Nb$_2$La$_2$O$_7$ in Fd$\bar{3}$m; r²SCAN; shear modulus G: 75 GPa; elastic modulus: 197 GPa
Pd$_{11}$CoTi$_4$ in Amm2; GGA-PBEsol; shear modulus G: 92 GPa; elastic modulus: 241 GPa